First-principles data

When CH2CO* dissociation into CH2* and CO* on Ru(0001) is calculated with harmonic transition-state theory on RPBE//rev-vdW-DF2 (remark: no saddle, as the path falls straight to the products), the log10 of the forward rate coefficient in s⁻¹ at 200 °C is 11.8, the log10 of the forward rate coefficient in s⁻¹ at 300 °C is 12.1, the log10 of the forward rate coefficient in s⁻¹ at 400 °C is 12.4, the log10 kb (s⁻¹ per site, unit coverages) at 300 °C is 2.8 and the log10 of the reactive uptake coefficient per gas-surface collision at T = 300 °C is 0.0.